DFT (LDA) predicts that Sc4Te2Se in R-3m, no. 166 ((0001) biaxial strain, ε = -3%) has a density of states N(E) averaged over approximately E_F ± 0.2 eV of 0.940 states/eV per atom.

DFT (LDA) gives fluorite-type PtGa2 a density of states N(E) averaged over approximately E_F ± 0.2 eV of 0.376 states/eV per atom and a mean Fermi speed of 10.67 10⁵ m/s.